When K₂PtC₂ [P3̄m1] (-2% biaxial strain in the (0001) plane) is calculated with GLLB-SC (remark: doubtful: the differences between the cells may be largely numerical noise or rounding), the mean electron effective mass is 0.36 m_e.

When W2Mo2Se3Te5 [P3m1] (+2% uniaxial strain along [0001]) is calculated with DFT (LDA) (remark: doubtful), the mean electron effective mass is 0.46 m_e.

When ordered AlAs₀.₂₅Sb₀.₇₅ [P4̄m2] is calculated with DFT (LDA), the mean electron effective mass is 0.09 m_e.

We ran mBJ on Pb₂SrTi₃O₉ [Amm2] and found that its mean electron effective mass is 0.99 m_e.

We ran DFT-r2SCAN on Mg2Zn3O5 [I-4m2] and found that its mean electron effective mass is 0.27 m_e.

When Be₃HgS₂Te₂ [R3m] is calculated with DFT-r2SCAN, the mean electron effective mass is 0.24 m_e.

We ran DFT-PBE on PbAl₂ZrO₆ [R32] and found that its mean electron effective mass is 1.40 m_e.

When ordered Sn₀.₅Si₀.₅O₂ [Fmmm] is calculated with revPBE, the mean electron effective mass is 0.55 m_e.

We ran TASK on ordered Cd₀.₅Zn₀.₅S₀.₅Se₀.₅ [P3m1] and found that its mean electron effective mass is 0.20 m_e.

When Ga₂Al₂SnO₈ [C2/m] (+1% biaxial strain in the (001) plane) is calculated with vdW-DF2, the mean electron effective mass is 0.32 m_e.

We ran LAK on a sheet of SnGeSe2 (+4.8% biaxial strain in its plane) and found that its mean electron effective mass is 0.28 m_e.

We ran AM05 on delafossite ScCuO₂ [R3̄m] (at 1.5 GPa) and found that its mean electron effective mass is 0.66 m_e.

When Pb₂GaNbO₆ [Amm2] is calculated with DFT-r2SCAN (remark: doubtful), the mean electron effective mass is 2.66 m_e.

We ran rev-vdW-DF2 on ordered W₀.₇₅Mo₀.₂₅Se₂ [Imm2] (remark: doubtful) and found that its mean electron effective mass is 0.57 m_e.

When Sr₂SeSO₆ [Pm] is calculated with DFT-PBEsol, the mean electron effective mass is 0.88 m_e.

We ran DFT-PBEsol on NaGeNO [Pca2₁] (+3% shear strain between [001] and [010]) and found that its mean electron effective mass is 0.33 m_e.